First-principles data

## RbK4CuSb2 (R-3m), neutral rubidium vacancy (V_Rb), supercell of 32 atoms
r2SCAN+rVV10 results
net spin magnetisation per cell: 1 μ_B
largest atomic spin magnetic moment: 0.041 μ_B

## CsCaHF2 (P4/mmm), barium at the cesium position (Ba_Cs), 1 out of 8
AM05 results
remark: doubtful
net spin magnetisation per cell: 0.318 μ_B
largest atomic spin magnetic moment: 0.015 μ_B

## CsMo3S3 (P63/m), titanium at the molybdenum position (Ti_Mo), 1 out of 12
SOGGA results
remark: doubtful: the moment doesn't fit the electron count, so bands are partly filled on this k-mesh
net spin magnetisation per cell: 0.666 μ_B
largest atomic spin magnetic moment: 0.201 μ_B

## Cd2Zn3SSe4 (R3m), neutral cadmium vacancy (V_Cd) (next to 4 Se), supercell of 30 atoms
DFT (r2SCAN) results
remark: doubtful: the moment doesn't fit the electron count, so bands are partly filled on this k-mesh
net spin magnetisation per cell: 0.838 μ_B
largest atomic spin magnetic moment: 0.109 μ_B

## Sr5SSe4 (I4/mmm), neutral strontium vacancy (V_Sr) (next to 4 S and 2 Se), supercell of 30 atoms
r2SCAN+rVV10 results
remark: doubtful: the moment doesn't fit the electron count, so bands are partly filled on this k-mesh
net spin magnetisation per cell: 1.523 μ_B
largest atomic spin magnetic moment: 0.717 μ_B

## ZrTiSi2O8 (Cm), tantalum at the titanium position (Ta_Ti), 1 out of 4
optB88-vdW results
remark: doubtful: the moment doesn't fit the electron count, so bands are partly filled on this k-mesh
net spin magnetisation per cell: 0.797 μ_B
largest atomic spin magnetic moment: 0.533 μ_B

## Cu3V2O8 (P21/c), tantalum at the vanadium position (Ta_V), 1 out of 4
r2SCAN+rVV10 results
remark: not the ground state
net spin magnetisation per cell: 6 μ_B
largest atomic spin magnetic moment: 0.687 μ_B

## 2H β-CuCNS, aluminum at the copper position (Al_Cu), 1 out of 18
AM05 results
net spin magnetisation per cell: 2 μ_B
largest atomic spin magnetic moment: 0.279 μ_B

## ZnP2O4H4 (Pmma), neutral zinc vacancy (V_Zn), supercell of 44 atoms
rVV10 results
net spin magnetisation per cell: 2 μ_B
largest atomic spin magnetic moment: 0.239 μ_B

## CdSnP2 chalcopyrite, rhenium at the cadmium position (Re_Cd), 1 out of 10
DFT-PBEsol results
remark: doubtful: the moment doesn't fit the electron count, so bands are partly filled on this k-mesh
net spin magnetisation per cell: 0.662 μ_B
largest atomic spin magnetic moment: 0.143 μ_B

## CsLuTe2 (P63/mmc), zirconium at the lutetium position (Zr_Lu), 1 out of 8
DFT-PBEsol results
net spin magnetisation per cell: 1 μ_B
largest atomic spin magnetic moment: 0.472 μ_B

## In3Ga5N8 (Pm), neutral gallium vacancy (V_Ga) (site 4 of 5), supercell of 32 atoms
r2SCAN+D3(BJ) results
net spin magnetisation per cell: 3 μ_B
largest atomic spin magnetic moment: 0.662 μ_B

## hexagonal LiO, magnesium at the lithium position (Mg_Li) (site 2 of 2), 1 out of 16
GAM results
net spin magnetisation per cell: 1 μ_B
largest atomic spin magnetic moment: 0.149 μ_B

## ScAl2N3 (I-4m2), Si substituting for Al, 1 in 10
DFT-PBEsol results
remark: doubtful
net spin magnetisation per cell: 0.373 μ_B
largest atomic spin magnetic moment: 0.021 μ_B

## Al6PAs3Sb2 (P3m1), neutral antimony vacancy (V_Sb) (site 1 of 2), supercell of 48 atoms
hybrid DFT (HSE06) results
remark: doubtful
net spin magnetisation per cell: 0.500 μ_B
largest atomic spin magnetic moment: 0.042 μ_B

## RbVOBr4 (C2), neutral oxygen vacancy (Vac_O), supercell of 28 atoms
rVV10 results
net spin magnetisation per cell: 2 μ_B